Task: estimate the PBEsol on r²SCAN geometries result for interstitial Bi in amorphous MoN (largest interstitial voids as initial sites, relaxed, arithmetic mean over sites) (remark: not checked against measurements; a learned potential made the glass; the glass settled further at some sites).
Answer: dissolution energy relative to bulk Bi 1.68 eV

Task: estimate the PBEsol ΔSCF on HSE06 geometries result for an O atom (bonded to 2 Si at 1.59 to 1.74 Å with an angle of 128°; 2.2 Å from the defect's centre; 4.0 Å into the amorphous SiO2 from the interface) at interstitial H (charge -1; 3.5 Å into the amorphous SiO2 from the interface) in a stack of nitrided SiO2 on 4H-SiC(11-20) (remark: atoms' shifts narrowly missed their lab check; one small model of the interface).
Answer: E_B(O 1s, with defect) − E_B(O 1s, same atom without defect) -2.31 eV, O 1s initial-state shift referenced to the same atom without the defect -2.11 eV and contribution of final-state screening to the oxygen 1s XPS shift compared with the same atom without the defect -0.20 eV

Q: What does r2SCAN meta-GGA give for a B vacancy defect (VB) in c-BN (total magnetic moment 2 μB for q = +1 and 3 μB for q = 0, metastable configuration at q = +1) (remark: may be a broken-symmetry spin state; one charge would lose its carrier to a band; such values missed their lab check)?
A: The emission linewidth at 0 K for electron capture by the +1 charge state is 0.43 eV.

Task: estimate the DFT (PBEsol) result for Ni-vacancy-assisted migration of Ni-site Mg in Ni (path: the lowest for long-range travel) (remark: the same calculation in RPBE missed its lab check).
Answer: minimum eigenvalue of ΔP_ij = P_ij(saddle) − ⟨P_ij(ground state)⟩, averaged over orientations, P being the elastic dipole tensor (positive for expansion) -2.4 eV, intermediate principal component of the activation elastic dipole, saddle point minus orientation-averaged ground state (positive if it expands the crystal) 0.6 eV and max. principal value of the migration dipole tensor, transition state minus orientational average of the ground state (> 0 for expansion) 8.4 eV